Calculated properties

an O vacancy in amorphous InGaZnO4 of low density (5.24 g/cm³), mean over O sites bonded to 1 In + 3 Zn / DFT (r2SCAN) (remark: a learned potential made the glass; not checked against measurements) / ΔE vs the average O site for the +2 charge state: -0.11 eV